Simulation summary

With HSE, we obtain for AgRbGeF₆ (P6₃mc) a formation enthalpy of -2.40 eV atom⁻¹.
Calculations on the Ag₂PdS (110) surface (Cmcm) with r²SCAN yield a workfunction of 4.16 eV.
Calculations on KSnIBr2 (Pnma) with r²SCAN yield a formation enthalpy of -1.20 eV atom⁻¹.
Calculations on RuLa₁₅O₁₆Se₄S₈ (Pmm2) with r²SCAN yield a bulk elastic modulus of 81 GPa.
Calculations on Sr₃Rb₂Si₄Te₄O₂₄ (R-3) with r2SCAN+rVV10 yield a formation enthalpy of -2.25 eV atom⁻¹.
Calculations on Y₃Ge₅Br (Pmmn) with r2SCAN+rVV10 yield a net magnetization of 0.00 Bohr magnetons per atom.
Calculations on Nb₁₂Li₁₁CsO₂₄ (P-3) with HSE yield a computed band gap E_g of 0.77 eV.
Calculations on Cd₃SF₄ (R-3m) with r2SCAN+rVV10 yield a computed band gap E_g of 1.40 eV.
With r2SCAN+rVV10, we obtain for a neutral tellurium vacancy in InMgSbTe (Pca2₁) a net moment change per monovacancy (ΔM_vac) of 0.00 Bohr magnetons.
Calculations on rock-salt SnTe (Fm-3m) with rev-vdW-DF2 yield a D_calc of 6.33 g/cm^3, a decomposition energy (negative if stable) of -61 meV per atom and an electronic density of states at the Fermi level N(E_F) of 0.00 per eV per atom. When it is measured, the density is 6.45 g/cm³ (298 K).
With r²SCAN, we obtain for the (001) surface of EuCo2B2 (I4/mmm) (remark: on (001), nearest to B and Eu) an adsorption energy ΔE_ads of CH₄ dissociated into neighboring fragments, calculated with r2SCAN of -0.77 eV.
Calculations on TlDy₁₅O₂₅ (P1) with r²SCAN (remark: 4f levels left out) yield a computed band gap E_g of 3.11 eV.
With r2SCAN+rVV10, we obtain for AlNbMoO6 (Cmmm) a D_calc of 5.49 g/cm^3, a decomposition energy (negative if stable) of 62 meV per atom and a cohesive energy (E_coh) of 6.48 eV atom⁻¹.
Calculations on VBa₃O₅ (I4/mcm) with r2SCAN+U yield a formation energy of a surface O vacancy of 4.88 eV.
Calculations on Ga₂ZnGeP₄ (I-42m) with r²SCAN yield a D_calc of 4.15 g/cm^3, a decomposition energy (negative if stable) of 1 meV per atom and a cohesive energy (E_coh) of 3.48 eV atom⁻¹.
With RPBE, we obtain for the WTa₇Si₁₆ (101) surface (P222) a ΔE_H (RPBE) of -0.14 eV, a ΔE_N (RPBE) of -0.58 eV and a RPBE adsorption energy difference E_ads(H) − E_ads(N) of 0.44 eV.